Calculations on a freestanding Hf<sub>0.5</sub>Zr<sub>0.5</sub>O<sub>2</sub> membrane with (100) faces and 7 cation layers, derived from the antipolar orthorhombic Pbca polymorph (indices based on a 10.0 × 5.2 × 5.1 Å unit cell, layered Hf/Zr ordering, bare surfaces) with PBEsol on r²SCAN+rVV10 geometries (remark: not checked against measurements) yield a surface energy (mean of both faces) of 1.93 J/m2, an energy relative to the bulk monoclinic (P21/c) phase of 498.4 meV per cation, an energy of the crystal that it was cut from relative to the bulk monoclinic (P21/c) phase of 40.9 meV per cation and a magnitude of the difference between its faces' vacuum levels of 0.17 eV. Calculations on a freestanding (112)-oriented tetragonal ZrO<sub>2</sub> (P42/nmc) thin film with a thickness of 8 cation layers (indices w.r.t. 3.6×3.6×5.2 Å cell, O swapped for 2 F on both sides, 3× per side per 37 Å²) with PBEsol on r²SCAN+rVV10 geometries (remark: not checked against measurements; it may have no barrier to the lower form; only metastable) yield a surface energy (mean of both faces, relative to the crystal and free HF and H2O at 0 K) of -1.05 J/m2, an energy relative to the bulk monoclinic (P21/c) phase and free HF and H2O at 0 K of -224.0 meV per cation, an energy change from the bare film (per O replaced by 2 F, taking up HF and giving off H2O, negative if favorable) of -2.031 eV and a magnitude of the difference between its faces' vacuum levels of 0.00 eV.